Simulation summary

When MoO9Te2 (P4/mmm) (with the lattice vectors of W2MoO9) is calculated with LDA, the mean nearest-neighbour distance is 1.887 Å and the mean distance d_avg of the 6 nearest atoms from the Te site is 1.896 Å. We ran r²SCAN on Cd2Co3N2Ni3 (Pmmm) (+4.5% strain applied along the [100] axis) and found that its mean density of states in a window of roughly ±0.2 eV centred on EF is 0.486 states/eV per atom, its spin polarization around the Fermi energy is -57.87 % and its largest local spin magnetic moment μ_spin is 1.418 μB. We ran PBEsol on Cs2CuNaO2 (C2/m) and found that its minimum optical phonon frequency ω_min at the Γ point (imaginary modes negative) is 51.98 cm⁻¹. When Li2O6TiW (R3) (3 GPa) is calculated with HSEsol, the theoretical lowest direct band-gap energy E_dir is 5.005 eV. When Si3Ge2Sn (P3m1) (+0.75% uniaxial strain along [1-100]) is calculated with PBEsol, the average volume per atom is 23.2 A^3/atom. We ran PBEsol on Ba2O6SbTa (P4/mmm) and found that its bulk modulus K is 130 GPa. We ran PBE on ordered PbHf0.5Zr0.5O3 (R3m) (3 GPa) and found that its hole effective mass mh* harmonically averaged over directions is 0.837 mₑ. When AlBN2 (P3m1) is calculated with r²SCAN (remark: doubtful: it includes the strain energy of another functional's geometry), the energy relative to the C2 phase is 139.4 meV/atom.